revPBE+D3 predicts that GeMg2O6Sn (No. 146) (remark: doubtful: it includes the strain energy of another functional's geometry) has a formation energy of -2.10 eV per atom.
PBEsol predicts that MoRu2Ti (No. 123) has a formation energy of -0.26 eV per atom.
optB88-vdW predicts that CrMoN2 (P-3m1) (remark: doubtful: it includes the strain energy of another functional's geometry) has a formation energy of -0.85 eV per atom.
SevenNet-l3i5+D3(BJ) (machine-learned potential) predicts that InSbSe2Te (R3m) has a formation energy of -0.33 eV per atom.
LDA predicts that HfS4Tl2Zn (No. 12) (remark: doubtful: it includes the strain energy of another functional's geometry) has a formation energy of -0.90 eV per atom.
r²SCAN predicts that CdP2 (cadmium diphosphide) (No. 98) (remark: doubtful: it includes the strain energy of another functional's geometry) has a formation energy of -0.17 eV per atom.
r²SCAN gives HfO8Si3 (No. 5) (remark: doubtful: it includes the strain energy of another functional's geometry) a formation energy of -3.15 eV per atom.
r²SCAN predicts that ScYAl2O6 (P4/mmm) (remark: doubtful: it includes the strain energy of another functional's geometry) has a formation energy of -3.40 eV per atom.
PBE+D3(BJ) gives AsGePPb (No. 160) a formation energy of 0.13 eV per atom.
PBE gives Ge2Se3Sn2Te3 (No. 8) a formation energy of -0.21 eV per atom.
PBE gives Hf3P2S3 (No. 189) a formation energy of -1.13 eV per atom.
PET-OMat-S (machine-learned potential) predicts that In8SeS4Te3 (Cmm2) has a formation energy of -0.38 eV per atom.